PBEsol run on PuIr2 in Fd-3m, neutral Ir-on-Pu antisite, 24-atom cell finished: average nearest-neighbor outward relaxation at the defect site = -0.040 Å, largest host-atom relaxation distance = 0.170 Å
r²SCAN run on tetragonal RuAuZn2 in P4/mmm, No. 123, neutral Zn vacancy, 32-site supercell finished: average nearest-neighbor outward relaxation at the defect site = -0.033 Å, largest host-atom relaxation distance = 0.134 Å
r²SCAN run on monoclinic Zn6SeTe5 in Pm, No. 6, neutral Te vacancy (site 4 of 5), 24-site supercell finished: average nearest-neighbor outward relaxation at the defect site = -0.301 Å, largest host-atom relaxation distance = 1.977 Å
r²SCAN run on NbPdCu4 in F-43m, neutral Nb vacancy, 24-atom cell finished: average nearest-neighbor outward relaxation at the defect site = 0.018 Å, largest host-atom relaxation distance = 0.118 Å
r²SCAN run on orthorhombic LiMnO4 in Cmcm, No. 63, neutral Mn antisite on the Li site, 48-site supercell finished: average nearest-neighbor outward relaxation at the defect site = -0.137 Å, largest host-atom relaxation distance = 0.147 Å
PBEsol run on tetragonal Co8NiB2Si4 in I-42m, No. 121, neutral Co antisite on the B site, 30-site supercell finished: average nearest-neighbor outward relaxation at the defect site = 0.114 Å, largest host-atom relaxation distance = 0.177 Å
r²SCAN run on CaTiIr2Ge in I-4m2, neutral Ti-on-Ca antisite, 25-atom cell finished: average nearest-neighbor outward relaxation at the defect site = -0.041 Å, largest host-atom relaxation distance = 0.280 Å
r²SCAN run on tetragonal LaTi2Rh2 in I4/mmm, No. 139, neutral La antisite on the Ti site, 25-site supercell finished: average nearest-neighbor outward relaxation at the defect site = 0.177 Å, largest host-atom relaxation distance = 0.183 Å
r²SCAN run on rhombohedral Y8SiTe3Se3 in R-3m, No. 166, neutral Se antisite on the Te site, 30-site supercell finished: average nearest-neighbor outward relaxation at the defect site = -0.123 Å, largest host-atom relaxation distance = 0.136 Å
rev-vdW-DF2 run on hexagonal WMoO4 in P-6m2, No. 187, neutral W vacancy, 24-atom simulation cell, +2% equibiaxial strain parallel to (0001) finished: average nearest-neighbor outward relaxation at the defect site = 0.102 Å, largest host-atom relaxation distance = 0.146 Å
r²SCAN run on VSnS4 in Imma, neutral Sn vacancy, 36-atom cell finished: average nearest-neighbor outward relaxation at the defect site = 0.007 Å, largest host-atom relaxation distance = 0.245 Å
r²SCAN run on TeO3 in P6322, neutral Te vacancy, 48-atom cell finished: average nearest-neighbor outward relaxation at the defect site = 0.049 Å, largest host-atom relaxation distance = 0.078 Å